Calculated properties

## thermal ALD of HfSi on Si-terminated HfSi(210) (axes b < c < a) from HfCpCl3, then SiH2Cl2, doses: 10 Pa for 2 s then 100 Pa for 10 s, with 5 s purges
a mean-field microkinetic model on r²SCAN+rVV10//rev-vdW-DF2 (worse than guessing on published processes) results
remark: this model missed its lab check; the model has no sink for the precursor's carbon, so any that stays limits growth; no growth of HfSi, with solid SiC favoured; that may be false, as this functional puts deposition too far uphill
net growth per cycle (GPC) of Hf at 400 °C: 0.00 atoms/nm²
net growth per cycle (GPC) of Si at 400 °C: 0.00 atoms/nm²